RbAm2F8 (C2/m, no. 12) / DFT-r2SCAN / highest spin moment in any atom-centred sphere: 5.02 μ_B